{"formula": "cotunnite-type CaH₂", "sg": "Pnma", "xc": "HSE06@PBE", "theoretical largest energy gap near the Fermi level [eV]": 4.251, "theoretical energy gap between occupied and unoccupied states [eV]": 4.251}
{"formula": "MgZnO₂", "sg": "P3m1", "case": "gallium-for-zinc substitution (GaZn) (site 3 of 3), with 16.7% gallium", "measured": "Mg0.5Zn0.5O (alloy): band gap = 4.5 eV (film)", "xc": "hybrid DFT (HSE06)", "theoretical largest energy gap near the Fermi level [eV]": 0.323, "theoretical energy gap between occupied and unoccupied states [eV]": 0.000}